| Crystal | System | Theory | Remark | Electron affinity [eV] | experiment |
|---|---|---|---|---|---|
| (110)-oriented B3 AlSb surface | 11.0 Å slab | HSE06@PBE | - | 4.01 | electron affinity 3.6 eV (single crystal, (110) face, 300 K) |
| MgTe | (10-10) film, about 7 Å thick | HSE06 | - | 3.93 | - |
| GaBiSb6Se4Te8 | freestanding sheet | PBE | doubtful | 4.58 | - |
| (11-20)-oriented wurtzite BN surface | 3.8 Å slab | PBEsol | - | 4.15 | BN (cubic, F-43m): electron affinity -0.3 eV |